First-principles data

With r²SCAN+rVV10, we obtain for one Ar atom in Nb$_2$O$_5$ with an amorphous structure (guest at the saddle point in one glass model's migration bottleneck, inside a ring with 7 Nb and 7 O members, centred 1.86 Å from the nearest atom before gas insertion, tightest contact Ar to O 2.46 Å) (remark: a learned potential made the glass; bonds of the glass change) a QTAIM charge of Ar of -0.01 e, a largest atomic displacement u$_{max}$ (glass atoms only) of 0.84 angstrom and a strain energy of the glass network of 1.32 eV. With r²SCAN+rVV10, we obtain for one Ar atom in compacted SiO$_2$ glass (guest at the saddle point in one glass model's migration bottleneck, inside a ring with 9 Si and 9 O members, centred 1.99 Å from the nearest atom before gas insertion, tightest contact Ar to O 2.54 Å) (remark: the glass is a bond-switching model) a QTAIM charge of Ar of -0.01 e, a largest atomic displacement u$_{max}$ (glass atoms only) of 0.60 angstrom and a strain energy of the glass network of 0.98 eV. With r²SCAN+rVV10, we obtain for one Ar atom in amorphous hydrogenated silicon carbonitride (a-SiCN:H) containing 39 at.% hydrogen (Si$_{36}$N$_{22}$C$_{28}$H$_{54}$ model) (at the limiting constriction of one cell, ringed by 12 Si, 5 C and 7 N atoms, centre 1.4 Å from the nearest atom of the unperturbed matrix, nearest contact Ar–H at 2.29 Å, in the transition state) (remark: the glass is a bond-switching model) a QTAIM charge of Ar of -0.02 e, a largest atomic displacement u$_{max}$ (glass atoms only) of 1.27 angstrom and a strain energy of the glass network of 0.92 eV.